First-principles data

According to r²SCAN, trigonal ordered Ba0.25Sr0.75Mg2 (space group P3m1) has an intraband plasma frequency of 3.09 eV, a v_F,rms of 4.19 ×10⁵ m/s, a ρ·λ of 23.5 ×10⁻¹⁶ Ω m², a smallest intraband plasma frequency of 2.50 eV, a highest plasma frequency ω_p in any direction of 3.34 eV and a figure of merit ρλ along the optimal transport axis of 20.3 ×10⁻¹⁶ Ω m².

According to r²SCAN, orthorhombic Ge4IrLa2Rh (space group Amm2) has a real relative permittivity (n² − k²) at 633 nm of -0.17 and an imaginary part of the dielectric function at 633 nm of 14.

At the r²SCAN level, orthorhombic ordered Ta0.5Nb1.5Ga (space group Cmmm) shows an unscreened Drude ħω_p of 3.80 eV, a lowest principal unscreened plasma frequency of 3.42 eV, a lowest plasmon energy ħω_pl of 19.39 eV, a solar absorptance at zero transmittance of 40 %, a daylight transmittance of a 10 nm film of 17 % and a spectral extent of optical hyperbolicity of 0.00 eV.

According to HSE, cubic ordered InAs0.75P0.25 (space group P-43m) has a calculated VBM–CBM gap of 0.66 eV.

At the r2SCAN+U level, Na2FeTeO6 (space group R3) shows an absolute difference between majority- and minority-spin VBM energies of 0.94 eV and an opposite-spin conduction band edge above the CBM of 1.27 eV.

According to r²SCAN, TaMn2 (space group Fd-3m) has a K_0 of 137 GPa.

According to r2SCAN+rVV10, trigonal GeSe3Sn (space group P-31m) has an unscreened Drude ħω_p of 2.41 eV, a lowest plasmon energy ħω_pl of 0.84 eV, an optical transparency window width ΔE above the plasmon of 0.31 eV, a solar absorptance at zero transmittance of 66 %, a daylight transmittance of a 10 nm film of 43 % and a spectral extent of optical hyperbolicity of 0.06 eV.

According to r2SCAN+rVV10, monoclinic AgCl6RbZn2 (space group C2/c) has an electron density-of-states effective mass of 0.45 m₀, a N_c at room temperature of 7.5e+18 per cm³, a ΔE to next CB of 1.28 eV, a hole effective mass m_p* of 11 m₀, a hole density-of-states effective mass of 11 m₀ and a hole effective density of states (Nv) at room temperature of 9.7e+20 per cm³.